Simulation summary

r2SCAN+SOC gives monoclinic Sc<sub>3</sub>MoN<sub>4</sub> (010) (space group P2/c, monoclinic) (t<sub>film</sub> = 12.4 Å) an ionization energy of 2.04 eV.
r2SCAN+SOC gives monoclinic Au<sub>2</sub>Ag<sub>3</sub> (001) (space group C2/m, monoclinic) (t<sub>film</sub> = 9.1 Å) a vacuum work function of 4.29 eV.
DFT (PBEsol) predicts that trigonal CoSn<sub>8</sub> (space group P31m, trigonal) has a DOS within ~0.4 eV of E<sub>F</sub> of 0.582 states/eV per atom.
WC gives tetragonal LaAg<sub>2</sub>Al<sub>2</sub> (100) (space group I4/mmm, tetragonal) (t<sub>film</sub> = 9.0 Å) a DOS within ~0.2 eV of E<sub>F</sub> of 0.738 states/eV per atom.
r2SCAN+SOC predicts that the (100) surface of BaCuSi (space group P4/nmm) (10.4 Å film) has a vacuum work function of 2.71 eV.
DFT (PBEsol) gives monoclinic RbBe<sub>4</sub>As<sub>2</sub>P (space group C2/m, monoclinic) a unit-cell parameter a of 6.449 Å, a unit cell dimension b of 3.765 Å, a c of 11.38 Å, a density of 3.704 g cm⁻³, an avg. NN distance r<sub>NN</sub> of 2.355 Å and an average distance d<sub>avg</sub> from P to the 4 nearest atoms of 2.330 Å.
hybrid DFT (HSE06) gives tetragonal SrMg<sub>2</sub>Ag<sub>4</sub> (100) (space group I4/mmm, tetragonal) (t<sub>film</sub> = 7.2 Å) (remark: doubtful: it includes the strain energy of another functional's geometry) a γ<sub>surf</sub> of 0.85 J m⁻².
DFT (PBEsol) predicts that tetragonal Rh<sub>5</sub>Ni<sub>4</sub> (001) (space group I4/mmm, tetragonal) (t<sub>film</sub> = 5.5 Å) has a γ<sub>surf</sub> of 2.64 J m⁻².
DFT-LDA gives a thin (10-10)-oriented layer of SrPt<sub>2</sub>CuSi<sub>2</sub> (≈11-Å-thick layer, indices in the ordered crystal's lattice basis) a vacuum work function of 4.48 eV.
DFT-LDA gives monoclinic AgIBr<sub>2</sub> (100) (space group C2/m, monoclinic) (t<sub>film</sub> = 7.4 Å) an ionization energy of 5.83 eV.
v2-sregTM gives hexagonal CaAu<sub>2</sub>In (10-10) (space group P6<sub>3</sub>/mmc, hexagonal) (t<sub>film</sub> = 12.2 Å) a calculated bandgap energy of 0.00 eV.
r2SCAN+D3(BJ)-ATM gives a neutral Cu<sub>i</sub> center in rhombohedral K<sub>4</sub>CdBr<sub>6</sub> (space group R-3c, rhombohedral) (supercell size: 44 atoms) a calculated largest E<sub>g</sub> near the Fermi energy of 1.956 eV and a calculated HOMO-LUMO energy gap ΔE<sub>HL</sub> of 0.443 eV.
hybrid DFT (HSE06) predicts that tetragonal Y<sub>2</sub>CoAg (110) (space group P4/mmm, tetragonal) (t<sub>film</sub> = 4.7 Å) (remark: doubtful: it includes the strain energy of another functional's geometry) has a γ<sub>surf</sub> of 1.16 J m⁻².
vdW-DF2 gives P substituting for N (site 1 of 4) in Hf3N2O3 (space group Cm) (1 in 8) (remark: doubtful: it includes the strain energy of another functional's geometry) a substitution energy E<sub>sub</sub> of 4.20 eV.
DFT (PBEsol) gives monoclinic Au<sub>4</sub>ZnHgGe<sub>2</sub>S<sub>8</sub> (space group Pm, monoclinic) a formation enthalpy of -0.18 eV/atom.
WC predicts that NiAu7 (space group Fm-3m) (remark: doubtful) has a DOS within ~0.4 eV of E<sub>F</sub> of 0.517 states/eV per atom.
DFT (r2SCAN) gives a neutral V<sub>Pt</sub> center (next to 12 Pt) in cubic IrPt<sub>7</sub> (space group Fm-3m, cubic) (supercell size: 32 atoms) a DOS within ~0.4 eV of E<sub>F</sub> of 1.409 states/eV per atom.
DFT (PBEsol) gives a Pt<sub>Ag</sub> center (site 1 of 3) in orthorhombic Ag<sub>5</sub>In<sub>3</sub> (space group Cmmm, orthorhombic) (1/20 substitution) (remark: doubtful) a substitution energy E<sub>sub</sub> of -0.49 eV.
DFT (PBEsol) predicts that the (10-11) surface of IrCo (space group R-3m) (9.1 Å film) (remark: doubtful: this method may have relaxed the cell to another structure than the given one) has a net magnetic moment μ of 0.86 μB/atom.
AM05 predicts that rhombohedral MgHg<sub>2</sub>Zn<sub>2</sub>Te<sub>5</sub> (11-20) (space group R3m, rhombohedral) (t<sub>film</sub> = 6.7 Å) (remark: doubtful: it includes the strain energy of another functional's geometry) has a γ<sub>surf</sub> of 0.25 J m⁻².
DFT (r2SCAN) gives rhombohedral HfV<sub>3</sub>C<sub>4</sub> (space group R-3m, rhombohedral) an average volume per atom of 9.8 A^3/atom.
DFT (PBEsol) gives a Cl<sub>O</sub> center in hexagonal lanthanum yttrium oxide (space group P-6m2, hexagonal) (1/18 substitution) a substitution energy E<sub>sub</sub> of 2.92 eV.
MS-B86bl gives tetragonal IrRh<sub>2</sub>Al<sub>3</sub> (space group P4/mmm, tetragonal) a DOS within ~0.4 eV of E<sub>F</sub> of 0.295 states/eV per atom.
MS0 gives Ga substituting for B (site 6 of 6) in B6As5Sb (space group Pm) (1 in 24) (remark: doubtful: it includes the strain energy of another functional's geometry) a substitution energy E<sub>sub</sub> of 0.75 eV.
DFT (r2SCAN) predicts that a neutral H<sub>i</sub> center in trigonal HfMoAs (space group P31m, trigonal) (supercell size: 27 atoms) has a DOS within ~0.4 eV of E<sub>F</sub> of 0.323 states/eV per atom.
DFT (PBEsol) gives TiCoNiCu (space group P4mm) a bulk modulus B<sub>0</sub> of 193 GPa.
HISS gives rhombohedral BaNi<sub>3</sub> (11-20) (space group R-3m, rhombohedral) (t<sub>film</sub> = 10.2 Å) (remark: doubtful: the cells may be in different spin or electronic states, so their differences needn't come from the stated change) a DOS within ~0.2 eV of E<sub>F</sub> of 0.474 states/eV per atom.
rVV10 gives U4SbPN4 (space group Cmmm) a DOS within ~0.4 eV of E<sub>F</sub> of 1.381 states/eV per atom, an electron spin polarization in an energy window around E<sub>F</sub> of 91.23 %, a largest atomic spin magnetic moment of 1.251 μ_B and an alloy formation enthalpy from the I4/mmm parent compounds U<sub>2</sub>SbN<sub>2</sub> and U<sub>2</sub>PN<sub>2</sub> of 24.45 meV per atom.
hybrid DFT (HSE06) predicts that an In<sub>Al</sub> center (site 2 of 2) in monoclinic Hf<sub>4</sub>Nb<sub>2</sub>Al<sub>3</sub>C<sub>3</sub> (space group C2/c, monoclinic) (1/6 substitution) has a DOS within ~0.4 eV of E<sub>F</sub> of 0.274 states/eV per atom.
Stillinger-Weber (force field) predicts that orthorhombic HgZnS<sub>2</sub> (100) (space group Pmn2<sub>1</sub>, orthorhombic) (t<sub>film</sub> = 9.8 Å) has a γ<sub>surf</sub> of 0.88 J m⁻².
DFT (PBEsol) gives rhombohedral IrPd<sub>2</sub>Sn<sub>4</sub> (11-20) (space group R-3m, rhombohedral) (t<sub>film</sub> = 10.5 Å) a vacuum work function of 4.62 eV.
hybrid DFT (HSE06) gives Y4Sb2PBi (space group P4/mmm) (remark: doubtful: it includes the strain energy of another functional's geometry) an alloy formation enthalpy from the Pm-3m parent compounds Y<sub>4</sub>Sb<sub>3</sub>Bi and Y<sub>4</sub>P<sub>3</sub>Bi of 48.62 meV per atom.